DFT results

| formula | symmetry | case | theory | remark | result |
|---|---|---|---|---|---|
| HfPd6Al | Cmmm | Cmmm order | HSE | - | DOS within ~0.4 eV of E_F 0.255 states/eV per atom |
| HfNi6Ge6 | P6/mmm, #191 | +0.75% (0001) biaxial strain | HSE12s+SOC | - | DOS within ~0.4 eV of E_F 0.403 states/eV per atom |
| Ge3Si2C | P3m1 | +3% uniaxial strain along [0001] | rSCAN | - | DOS within ~0.4 eV of E_F 0.134 states/eV per atom |
| MgTi2O4 | Cmcm, #63 | +3% equibiaxial strain in (001), other strain components zero | LDA | - | DOS within ~0.4 eV of E_F 0.469 states/eV per atom |
| MnRu2Zn | R-3m, #166 | - | r²SCAN | - | DOS within ~0.4 eV of E_F 0.864 states/eV per atom; largest atomic spin magnetic moment 3.076 μB |
| ordered Hf0.5Zr0.5V3Ge2 | Amm2, #38 | -1.2% (001) biaxial strain | r²SCAN | doubtful: the average over energy may be far from the value at the Fermi level itself, and can even change the other way | DOS within ~0.4 eV of E_F 0.467 states/eV per atom |
| Fe2Co9Pd | P3m1, #156 | [0001] axis strained uniaxially by +2% | GGA-PBEsol | - | DOS within ~0.4 eV of E_F 1.057 states/eV per atom; degree of spin polarisation around E_F -47.01 %; largest atomic spin magnetic moment 2.570 μB; strain energy per atom 4.246 meV/atom; uniaxial stress (tension positive) 6.263 GPa |
| Ba3Sc2HfO9 | P-3m1, #164 | +1% (0001) biaxial strain | GGA-PBEsol | - | DOS within ~0.4 eV of E_F 0.801 states/eV per atom; strain energy per atom 1.868 meV/atom; ⟨σ_∥⟩ (tension positive) 2.265 GPa |
| La12Sn3Al | P4/mmm | - | r²SCAN | - | DOS within ~0.4 eV of E_F 1.156 states/eV per atom |
| Ti4NbW3Cu4 | Amm2, #38 | - | HSE | - | DOS within ~0.4 eV of E_F 0.518 states/eV per atom |
| Nb2TaMoSe8 | Pmm2, #25 | - | rev-vdW-DF2 | - | DOS within ~0.4 eV of E_F 0.661 states/eV per atom |
| TaNb2MoCo8 | P3m1, #156 | under an applied pressure of 2.5 GPa | GGA-PBEsol | - | DOS within ~0.4 eV of E_F 1.480 states/eV per atom; degree of spin polarisation around E_F -3.83 %; largest atomic spin magnetic moment 0.358 μB |
| ordered TiNiSi0.5Ge0.5 | P21/m, #11 | under an applied pressure of 12 GPa | SG4 | doubtful: the average over energy may be far from the value at the Fermi level itself, and can even change the other way | DOS within ~0.4 eV of E_F 0.496 states/eV per atom |
| GaP5 | Cc, #9 | under an applied pressure of 6 GPa | r²SCAN+D3(BJ) | - | DOS within ~0.4 eV of E_F 0.220 states/eV per atom |
| VCo3 | P63/mmc, #194 | +3% equibiaxial strain in (0001), other strain components zero | GGA-PBEsol | - | DOS within ~0.4 eV of E_F 1.133 states/eV per atom; strain energy per atom 36.93 meV/atom; ⟨σ_∥⟩ (tension positive) 17.43 GPa |
| CMn2 | C2/m, #12 | moments aligned ↑↑↓↓ | PBEsol+SOC | - | DOS within ~0.4 eV of E_F 0.895 states/eV per atom; largest atomic spin magnetic moment 1.689 μB; largest single-atom μ_orb (magnitude) 0.008 μB; ΔE vs. the calculation with initially parallel spins 15.16 meV per Mn atom |
| CoRh6Pd | P4/mmm, #123 | - | GGA-PBEsol | - | DOS within ~0.4 eV of E_F 1.485 states/eV per atom; isotropic shear modulus μ (Hill approximation) 138.9 GPa; VRH Young's modulus 355.3 GPa; max. Γ phonon freq. (computed cell) 247.0 cm⁻¹; largest atomic spin magnetic moment 1.687 μB; polycrystalline Poisson's ratio ν (Hill average) 0.279 |
| C20H16Br4InS8Se8 | P-1, #2 | - | r²SCAN+D3(BJ) | - | DOS within ~0.4 eV of E_F 0.068 states/eV per atom |
| Ba6Bi3O2 | I4/mmm, #139 | - | AM05 | - | DOS within ~0.4 eV of E_F 0.686 states/eV per atom |
| TaW2SnS8 | P3m1, #156 | [11-20] axis strained uniaxially by +3% | rev-vdW-DF2 | - | DOS within ~0.4 eV of E_F 0.229 states/eV per atom; strain energy per atom 8.671 meV/atom; uniaxial stress (tension positive) 4.808 GPa |
| FeRh2In | P4/mmm, #123 | 120° magnetic spiral | LDA | - | DOS within ~0.4 eV of E_F 0.965 states/eV per atom; largest atomic spin magnetic moment 3.192 μB; total energy with respect to the ferromagnetically initialised state -46.36 meV per Fe atom |
| Mo3Co4Ni5 | P4/mmm, #123 | constrained to the Fe3Co4Ni5 lattice | GGA-PBEsol | - | DOS within ~0.4 eV of E_F 1.202 states/eV per atom |
| ordered Sr0.5Ca0.5Ni4Sn2 | I422, #97 | - | WC | - | DOS within ~0.4 eV of E_F 0.749 states/eV per atom |
| ordered Mg6ZnIn1.5Ga0.5 | P-6, #174 | +1% (10-10) biaxial strain | HSE | - | DOS within ~0.4 eV of E_F 0.345 states/eV per atom; strain energy per atom 1.312 meV/atom; ⟨σ_∥⟩ (tension positive) 0.848 GPa |